First-principles data

* F-43m SiC(110)/P-421m BaSe3(100) junction, lattice match 2: r²SCAN+rVV10 work of interfacial separation 1.27 J/m2, minimum distance across the interface d_min 2.00 Å, interface dipole Δ 0.0639 eV
* Pm-3m RbCaF3(110)/I-42d CuGaS2(110) junction: r²SCAN+rVV10 with HSE06 band edges valence band offset (RbCaF3 relative to CuGaS2) -4.44 eV, conduction band offset (RbCaF3 relative to CuGaS2) 2.10 eV